{"formula": "tetragonal CaIn2Te4", "sg": "I422", "case": "-4.5% biaxial (001) strain at constant perpendicular cell length", "xc": "HSEsol", "calculated smallest direct gap [eV]": 1.472}
{"formula": "MgCdHg4Se2Te4", "sg": "C2", "xc": "GW (G0W0 from PBEsol)", "calculated smallest direct gap [eV]": 2.076}
{"formula": "triclinic ZnInGaSe3Te", "sg": "P1", "case": "uniaxially strained by -2.4% along [100]", "xc": "HLE17", "calculated smallest direct gap [eV]": 1.570}
{"formula": "orthorhombic C2H6Br5SeTa", "sg": "Cmc2_1", "xc": "DSH", "calculated smallest direct gap [eV]": 4.064}